SiHCl₂ on the Si-terminated (111) surface of CoSi₂ precovered with 5.4 Co/nm², simulation cell of 1.12 nm² in the surface plane; r²SCAN+rVV10//rev-vdW-DF2 (remark: the same calculation in rev-vdW-DF2 missed its lab check on clean surfaces; may include the slab's own magnetism); formation energy relative to HCl(g), SiH₄(g) and H₂(g): -3.97 eV; E_ads − E_ads(clean surface), positive if weaker: -1.16 eV
the reactant complex of the gas-phase abstraction Ir(EtCp)(CO)2 + OH → Ir(cyclo[C(CH2CH2)CHCHCHCH])(CO)2 + H2O, doublet; r²SCAN-D4//ωB97X-D3(BJ) (remark: not checked against measurements); ΔH_298 with respect to the isolated reactants: -77.1 kJ/mol
aqueous cleavage of the Ti-N bond of Ti(OOH)(OH)2-NHTi(OH)3 (a cluster model of titanium nitride in peroxide) by HF, with 3 extra explicit water molecules and 1 M etchant, route where the new group first attaches to the metal; LC-ωPBE-D3(BJ)/SMD//B3LYP-D4 (remark: this method missed its lab check; includes the metal's uptake of water; the metal may hold too few waters; forms with a further bridge, which can be much lower, were left out); Gibbs free energy of the reactant complex relative to the separated reactants at 25 °C: -18.1 kJ/mol; first transition-state free energy referenced to the reactants at infinite separation (titanium–fluorine bond formation, 25 °C): -0.2 kJ/mol; Gibbs energy at 25 °C of the second transition state, where the titanium–nitrogen bond breaks, referenced to infinitely separated reactants: -10.2 kJ/mol; ΔG of the product complex vs. separated reactants (25 °C): -122.3 kJ/mol
reaction Ru(EtCp)2* → Ru(EtCp)* + (EtCp)* on Ru(0001) precovered with 7.5 CO per nm², simulation cell of 1.59 nm² in the surface plane; r²SCAN+rVV10//rev-vdW-DF2 (remark: the same calculation in rev-vdW-DF2 missed its lab check on clean surfaces' barriers; any barrier to entering the layer is left out; DFT didn't follow the whole path); TS energy vs. gas-phase reactant: -0.96 eV